## Mg3Zn2O5 [I4/mmm], (110) surface, 8.5 Å film
B3LYP results
theoretical smallest valence-to-conduction band gap at the same k-point: 4.507 eV

## Zn3GeO4 [R3m], (11-20) slab, 8.5 Å thick
HSE06 results
theoretical smallest valence-to-conduction band gap at the same k-point: 2.190 eV

## Zn2PI [R3m], 2D form, number of layers: 3
HSE06+D3(BJ) results
theoretical smallest valence-to-conduction band gap at the same k-point: 1.843 eV

## Al4P2AsSb [R3m], (11-20) slab, 10.0 Å thick
HSEsol results
theoretical smallest valence-to-conduction band gap at the same k-point: 1.320 eV